DFT results

Mn$_{2}$Fe$_{2}$Co in Cm, +3.6% biaxial strain parallel to (001) by DFT-PBEsol (remark: doubtful) -> longest Fe bond length in the first coordination shell 2.518 Å, perpendicular strain ε$_{⊥}$ along the (001) normal -2.144 %
CoFe in Cmmm, uniaxial strain ∥ [001]: +0.75% by DFT-PBEsol -> longest Fe bond length in the first coordination shell 2.434 Å, avg. transverse strain ε$_{T}$ -0.225 %
FePtNi$_{2}$ in Pmm2, -1.5% biaxial strain parallel to (001) by DFT-PBE -> longest Fe bond length in the first coordination shell 2.722 Å, perpendicular strain ε$_{⊥}$ along the (001) normal 1.716 %